Simulation summary

[HSE06] InPdIrZr (space group F-43m, cubic): computed E_g = 0.00 eV
[r2SCAN] Fe2TaHf (space group P4/mmm, tetragonal): Ta quadrupolar coupling magnitude = 324 MHz, highest Ta NQR frequency = 69.0 MHz, V_zz(Fe) = -0.44 ×10²¹ V/m², Fe quadrupolar asymmetry parameter η_Q = 0.61
[HSE06] RhBa4AsI2 (space group P2/m, monoclinic): computed E_g = 1.22 eV
[r2SCAN] Nb6ZnS8 (space group P-3, trigonal): reflectivity at 450 nm = 44 %, reflectivity at 550 nm = 44 %, reflectivity at 633 nm = 40 %, reflectivity at 650 nm = 40 %
[r²SCAN+U] double perovskite Sc2MnNiO6: shear modulus G = 94.8 GPa, modulus of elasticity in tension = 246 GPa, Poisson ratio (ν) = 0.30, crystallographic density D_x = 5.05 g/cm^3, modulus of hydrostatic compression = 195 GPa, A_U = 0.35
[r2SCAN] ZnCdKF6 (space group P312, trigonal): density of states at the Fermi level = 0.66 per eV per atom
[r²SCAN+rVV10] VTl2KSe4 (space group I-42m, tetragonal): V_zz(K) = -2.04 ×10²¹ V/m², K quadrupolar asymmetry parameter η_Q = 0.00, K quadrupolar coupling magnitude = 2.98 MHz, highest K NQR frequency = 1.49 MHz, V_zz(Tl) = -13.3 ×10²¹ V/m², Tl quadrupolar asymmetry parameter η_Q = 0.26
[r2SCAN] Zn2Co4La3 (space group C2/m, monoclinic): average QTAIM charge of La = 1.17 e, average QTAIM charge of Co = -0.66 e, average QTAIM charge of Zn = -0.44 e